rhombohedral Cs₄Y₃UTe₈ (R-3m, #166) was studied in r2SCAN+rVV10, where its magnitude of ms(U) with SOC equals 2.67 μB and its total spin magnetization with SOC equals 2.89 μB per formula unit.
Within r2SCAN+U+rVV10, tetragonal Tl₂VCl₅F (I4mm, #107) is found to have a magnitude of ms(V) with SOC of 0.76 μB.
monoclinic Na₄Pt₃RhO₈ (C2/m, #12) was studied in DFT-r2SCAN, where its magnitude of ms(Rh) with SOC equals 0.37 μB.
K4ReO4 (C2/m) was studied in DFT-r2SCAN, where its magnitude of ms(Re) with SOC equals 0.37 μB.
cubic TiMnRhPt (F-43m, #216) was studied in DFT-r2SCAN, where its magnitude of ms(Ti) with SOC equals 0.24 μB, its magnitude of ms(Mn) with SOC equals 4.06 μB, its magnitude of ms(Rh) with SOC equals 0.61 μB, its magnitude of ms(Pt) with SOC equals 0.30 μB and its total spin magnetization with SOC equals 5.34 μB per formula unit.
tetragonal HfMnPt₂ (P4/mmm, #123) was studied in DFT-r2SCAN, where its magnitude of ms(Mn) with SOC equals 3.83 μB.
Within DFT-r2SCAN, orthorhombic YScCmSbO₇ (Imma, #74) is found to have a size of the spin moment μS per curium atom with spin-orbit interaction included of 6.22 μB.
Within DFT-r2SCAN, rhombohedral KPtF₆ (R-3m, #166) is found to have a magnitude of ms(Pt) with SOC of 0.27 μB and a total spin magnetization with SOC of 0.69 μB per formula unit.
tetragonal FeCo₂Pt (I4/mmm, #139) was studied in DFT-r2SCAN, where its magnitude of ms(Fe) with SOC equals 3.07 μB, its magnitude of ms(Co) with SOC equals 2.04 μB, its magnitude of ms(Pt) with SOC equals 0.42 μB and its total spin magnetization with SOC equals 7.21 μB per formula unit.
Within DFT-r2SCAN, Cr5FeIr6 (Immm) is found to have a magnitude of ms(Cr) with SOC of 2.58 μB and a magnitude of ms(Fe) with SOC of 3.03 μB.
Within DFT-r2SCAN, InCr3Te3 (P63/m) is found to have a magnitude of ms(Cr) with SOC of 3.47 μB.
Within r2SCAN+rVV10, Cu2CdTe3O8Cl2 (P2/c) is found to have a magnitude of ms(Cu) with SOC of 0.66 μB.
trigonal RaCe₂S₃ (P-3m1, #164) was studied in r2SCAN+rVV10, where its magnitude of ms(Ce) with SOC equals 1.02 μB.
Within DFT-r2SCAN, orthorhombic NiPt₅Zn₂ (Pbam, #55) is found to have a magnitude of ms(Ni) with SOC of 0.92 μB.
trigonal YbRu₂O₆ (P-31m, #162) was studied in DFT-r2SCAN, where its magnitude of ms(Yb) with SOC equals 0.70 μB and its magnitude of ms(Ru) with SOC equals 1.33 μB.
Within DFT-r2SCAN, monoclinic MnRuIr₃ (C2/m, #12) is found to have a magnitude of ms(Mn) with SOC of 3.49 μB and a magnitude of ms(Ru) with SOC of 0.43 μB.
triclinic PuH₂I₃ (P-1, #2) was studied in r2SCAN+rVV10, where its magnitude of ms(Pu) with SOC equals 4.77 μB and its total spin magnetization with SOC equals 4.87 μB per formula unit.
Within DFT-r2SCAN, Sr2CoCuSn4 (Amm2) is found to have a magnitude of ms(Co) with SOC of 1.52 μB.
tetragonal EuRhIrSi₂ (I-4m2, #119) was studied in DFT-r2SCAN, where its magnitude of ms(Eu) with SOC equals 6.65 μB.
monoclinic CsPuSnTe₃ (P2₁/m, #11) was studied in r2SCAN+rVV10, where its magnitude of ms(Pu) with SOC equals 4.76 μB and its total spin magnetization with SOC equals 4.85 μB per formula unit.
Within r2SCAN+U+rVV10, triclinic CuSb₂F₁₂ (P-1, #2) is found to have a magnitude of ms(Cu) with SOC of 0.83 μB.
Within r2SCAN+rVV10, monoclinic BaAgCrTe₃ (P2₁/m, #11) is found to have a magnitude of ms(Cr) with SOC of 3.24 μB.
Within DFT-r2SCAN, monoclinic Cm₅Re₂O₁₂ (C2/m, #12) is found to have a size of the spin moment μS per curium atom with spin-orbit interaction included of 6.17 μB and a magnitude of ms(Re) with SOC of 0.48 μB.
Within r2SCAN+U+rVV10, monoclinic KTlFe₂I₈ (C2/m, #12) is found to have a magnitude of ms(Fe) with SOC of 3.80 μB.
monoclinic Rb₂VPoSe₂ (C2/m, #12) was studied in r2SCAN+rVV10, where its magnitude of ms(V) with SOC equals 0.58 μB.
Within r2SCAN+rVV10, orthorhombic CrPo₂ (Pnnm, #58) is found to have a magnitude of ms(Cr) with SOC of 3.57 μB.
Within r2SCAN+U, Na2PuF6 (Immm) is found to have a magnitude of ms(Pu) with SOC of 3.39 μB.
Within r2SCAN+rVV10, monoclinic TlRuOCl₄ (C2/m, #12) is found to have a magnitude of ms(Ru) with SOC of 0.70 μB.
Within DFT-r2SCAN, cubic HfNbFe₂ (Fm-3m, #225) is found to have a magnitude of ms(Fe) with SOC of 1.59 μB.
Within r2SCAN+rVV10, monoclinic K₃Sc₂NpTe₆ (C2/m, #12) is found to have a magnitude of ms(Np) with SOC of 3.68 μB.
Within DFT-r2SCAN, double perovskite LiBa₂OsO₆ is found to have a magnitude of ms(Os) with SOC of 0.40 μB and a total spin magnetization with SOC of 0.91 μB per formula unit.
triclinic Cr₂Rh₉Pt (P-1, #2) was studied in DFT-r2SCAN, where its magnitude of ms(Cr) with SOC equals 2.68 μB.